DFT results

We ran PBEsol ΔSCF on r2SCAN+rVV10 geometries on a C atom (in a molecule with no bond to the surface; bonded to N and 2 C; C-N 1.36 Å, C-C 1.40 to 1.41 Å) of intact adsorbed benzotriazole on α-cristobalite SiO2(101) with 4.9 single silanols per nm² (coverage 0.61 per nm²) (remark: not checked against measurements) and found that its core-level C 1s binding-energy shift (relative to C bonded to N and 2 C in gaseous benzotriazole, 1.36, 1.39 and 1.41 Å from its heavy neighbours) is -0.06 eV.